At the MACE-MPA-0 (machine-learned potential) level, N replacing S (site 1 of 3) in a sheet of TaWS3Se (sublattice concentration 1/18) shows a substitution energy E_sub of 1.49 eV.
At the GGA-PBEsol level, a film with its surfaces parallel to the (110) planes of Ir2CoZn (~8 Å thick, outermost Co replaced by Ni) shows a workfunction of 5.21 eV.
At the MS-PBEl level, P replacing As in a sheet of Ni5AsTe2 (sublattice concentration 1/4) shows a workfunction of 4.15 eV.
According to GGA-PBEsol, the (100) LaYO2Te surface (space group I4mm) (8.0-Å-thick slab) has a calculated electronic band gap of 1.35 eV.
At the sX-LDA level, Pd3NiSe4 (space group P42/m) (remark: doubtful: the average over energy may be far from the value at the Fermi level itself, and can even change the other way) shows a density of states within about 0.4 eV of the Fermi energy of 0.105 states/eV per atom.
At the GGA-PBEsol level, the (100) HfPt8 surface (space group I4/mmm) (8.4-Å-thick slab) (remark: doubtful) shows a density of states within about 0.2 eV of the Fermi energy of 1.214 states/eV per atom.
At the MACE-MPA-0 (machine-learned potential) level, CoSi (space group P21/c) shows an E_f of -0.55 eV/atom. In the lab, CoSi (FeSi type, P213) shows a formation enthalpy of -24 kcal/mol, or -0.52 eV/atom.
According to LDA, Bi replacing Mo (site 1 of 2) in TaWMo2Se8 (space group Cm) (sublattice concentration 1/4) (remark: doubtful: it includes the strain energy of another functional's geometry) has a substitution energy E_sub of 4.71 eV.